Calculated properties

NiBi2 [Pa-3], (001) surface, 9.7 Å film by rev-vdW-DF2 -> near-Fermi-level density of states (DOS, window half-width ≈ 0.2 eV) 0.551 states/eV per atom
rhombohedral Pt3Te2(0001) surface [R32], 10.6 Å film by r2SCAN -> near-Fermi-level density of states (DOS, window half-width ≈ 0.2 eV) 0.492 states/eV per atom